Simulation summary

According to r²SCAN+rVV10, H-adsorbed Pt(111) (θ = 15.0 H/nm², initially adsorbate-free surface) (0.80 nm² cell) (remark: a rebuilt layer, which a real surface needn't reach; from a provisional projection; r2SCAN+rVV10's magnetism here may be an artefact) has a mean ICOHP in the starting surface of the platinum–platinum back bonds that remain intact, surface Pt subsequently bonded to 1 added H of -1.11 eV and an avg. ICOHP (Pt–Pt back bonds, intact), after modification, surface Pt bound to 1 added H of -1.01 eV.